* LaIrAl11 (C2/m): r2SCAN volume-normalised absorption cross-section of a small spherical particle in water over 400–700 nm 9.8 μm²/μm³, volume-normalised absorption cross-section of a small spherical particle in water over 700–1350 nm 2.3 μm²/μm³
* Sr2Ca4Sb3F2 (I4/mmm): r2SCAN+rVV10 volume-normalised absorption cross-section of a small spherical particle in water over 400–700 nm 5.9 μm²/μm³, volume-normalised absorption cross-section of a small spherical particle in water over 700–1350 nm 6.1 μm²/μm³